Calculated properties

| Crystal | Space group | Case | Theory | Remark | Result |
|---|---|---|---|---|---|
| K$_{2}$PbSeTe | No. 2 | Ge at the Pb position, 1 of 6 replaced | PBEsol | doubtful: it relaxed to a cell whose proportions differ from the given one's by over 8% | calculated widest band gap in the vicinity of the Fermi level 1.062 eV; calculated HOMO-LUMO energy gap ΔE$_{HL}$ 1.062 eV |
| Ir$_{2}$Cu$_{3}$Al$_{3}$ | No. 156 | - | LDA | - | DOS near E$_{F}$ (about ±0.4 eV) 0.369 states/eV per atom |
| Ca2Nb2O7 | Fd-3m | Fe substituting for Nb, 1 in 8 | GAM | doubtful: the moment doesn't fit the electron count, so bands are partly filled on this k-mesh | total spin magnetic moment of the cell 3.335 Bohr magnetons; largest atomic spin magnetic moment 2.736 Bohr magnetons |
| Nb$_{2}$AgF$_{12}$ | - | O at the F position (site 3 of 6) in a sheet, 1 of 24 replaced | r2SCAN | - | unit cell dimension a 5.116 angstrom; lattice constant b 5.456 angstrom; thickness between the outermost atoms 7.722 angstrom; average distance from the impurity site to the 2 nearest atoms 1.935 angstrom; relative change in area per atom 0.022 % |
| Ru$_{2}$BiO$_{6}$ | No. 162 | neutral Bi self-interstitial, 27 atoms per supercell | LDA | - | DOS near E$_{F}$ (about ±0.4 eV) 0.678 states/eV per atom |
| In$_{4}$N$_{3}$As(11$\bar{2}$0) slab | No. 156 | 3.7 Å thick layer | PBEsol | - | ionisation energy 5.36 eV |
| YW$_{4}$Cu$_{3}$O$_{12}$ | No. 204 | - | PBEsol | - | DOS near E$_{F}$ (about ±0.4 eV) 0.474 states/eV per atom |
| rock-salt magnesium selenide | No. 225 | Sn at the Mg position, 1 of 27 replaced | HSE06 | - | unit cell dimension a 5.492 angstrom; average distance from the impurity site to the 6 nearest atoms 2.872 angstrom; per-atom volume change ΔV/V$_{0}$ 1.437 % |
| Hg3Zn3Se4Te2 | Cm | - | HSE06 | - | mean bond length at the Se site for 4-fold coordination 2.615 angstrom |
| Y$_{3}$RuAl$_{3}$Sn$_{2}$ | No. 157 | neutral Y-site vacancy, supercell size: 27 atoms, reference: pure elements | PET-OMAD-S (machine-learned potential) | - | formation enthalpy 3.18 eV |
| Hg5S2Te3 | I-4m2 | (100) surface, 4.4 Å film | PBEsol | doubtful: the cells may differ in a second way, such as a distortion that only some of them made, so their differences needn't come from the stated change | ionisation energy 5.01 eV |
| Mg2Ti3AlS8 | R-3m | - | r2SCAN | - | DOS near E$_{F}$ (about ±0.4 eV) 0.400 states/eV per atom; DOS spin polarization near E$_{F}$ 95.23 %; largest atomic spin magnetic moment 0.841 Bohr magnetons |
| LaAu(001) slab | No. 62 | 11.8 Å thick layer | r2SCAN | - | work function Φ 2.71 eV |
| AlB$_{3}$N$_{3}$P | No. 44 | - | rev-vdW-DF2 | - | mean atomic volume 15.1 A^3/atom |
| La8Bi2Sb3AsTe2 | P-1 | - | r2SCAN | - | mean atomic volume 34.7 A^3/atom |
| Li$_{4}$CdP$_{2}$ | No. 166 | neutral Li-site vacancy (6-fold site), supercell size: 28 atoms, reference: pure elements | PET-OMat-S+D3(BJ) (machine-learned potential) | - | formation enthalpy 2.27 eV |
| Ba$_{6}$Mg$_{2}$In(100) slab | No. 69 | 6.1 Å thick layer | SG4 | doubtful: it includes the strain energy of another functional's geometry | surface energy per unit area 0.40 J m-2 |
| W$_{6}$Se$_{3}$S | No. 38 | - | HSE06 | doubtful: it includes the strain energy of another functional's geometry | ΔE$_{f}$ 0.18 eV per atom |
| PdPt$_{2}$Sb$_{2}$ | No. 166 | - | MS1 | - | DOS near E$_{F}$ (about ±0.4 eV) 0.372 states/eV per atom |
| MgZnGa(11$\bar{2}$0) slab | No. 187 | 10.8 Å thick layer | r2SCAN | - | surface energy per unit area 0.92 J m-2 |
| Ba2Zn2Al | C2/m | Li substituting for Zn (9-fold site), 1 in 12 | PBEsol | - | unit cell dimension a 11.40 angstrom; lattice constant b 4.887 angstrom; cell length c 11.54 angstrom; average distance from the impurity site to the 2 nearest atoms 2.707 angstrom; per-atom volume change ΔV/V$_{0}$ 1.548 % |
| CrAl$_{7}$ | No. 225 | neutral Cr-site vacancy, 32 atoms per supercell | PBEsol+DMFT | - | maximum long-time d-shell magnetic moment in the paramagnetic phase 2.748 Bohr magnetons; largest instantaneous d-shell magnetic moment 3.197 Bohr magnetons |
| BiSbSe$_{3}$ | No. 8 | - | N12-SX | doubtful: it includes the strain energy of another functional's geometry | ΔH$_{mix}$ relative to Bi$_{2}$Se$_{3}$ (P$\bar{3}$m1) and Sb$_{2}$Se$_{3}$ (P$\bar{3}$m1) -2.747 meV atom⁻¹ |
| Ga$_{3}$BP$_{4}$ | No. 38 | neutral P self-interstitial, 32 atoms per supercell | r²SCAN+D4 | - | total spin magnetic moment of the cell 0.936 Bohr magnetons; largest atomic spin magnetic moment 0.139 Bohr magnetons |